Simulation summary

According to r²SCAN+rVV10, LaBi3O4Br4 [C2/m] has a bulk modulus K of 43 GPa.

According to r²SCAN+rVV10, Y5SiS4 [I4/m] has a bulk modulus K of 93 GPa.

According to r²SCAN+U, Ba15Cu8CoO24 [P1] has a bulk modulus K of 84 GPa.

At the r²SCAN+rVV10 level, Mg2Pd3Au [Cmmm] shows a bulk modulus K of 134 GPa.

At the DFT (r2SCAN) level, Ti2CuN [P6_3/mmc] shows a bulk modulus K of 169 GPa.

At the DFT (r2SCAN) level, HfW15Ru48 [Fmm2] shows a bulk modulus K of 326 GPa.

According to DFT (r2SCAN), alpha-Pt12Si5 has a bulk modulus K of 219 GPa.

At the r²SCAN+U level, Ca3Mg2Fe(CO3)6 [P-1] shows a bulk modulus K of 99 GPa.

According to r²SCAN+rVV10, Sc5HfN4 [C2/m] has a bulk modulus K of 155 GPa.

According to r²SCAN+rVV10, Tl2ThTe3 [P2_1/m] has a bulk modulus K of 27 GPa.

According to DFT (r2SCAN), Nb4AlC3 [P6_3/mmc] has a bulk modulus K of 226 GPa.

At the DFT (r2SCAN) level, La4MgTi3O12 [P-1] shows a bulk modulus K of 164 GPa.

At the DFT (r2SCAN) level, ErFe4Ge2 [Pnnm] shows a bulk modulus K of 124 GPa.

According to r²SCAN+rVV10, ScSn3 [Pm-3m] (no spin) has a bulk modulus K of 68 GPa.

At the DFT (r2SCAN) level, AuGe15Te8Se8 [P1] shows a bulk modulus K of 26 GPa.

According to DFT (r2SCAN), Ba2La3Ti3NbO15 [P3c1] has a bulk modulus K of 133 GPa.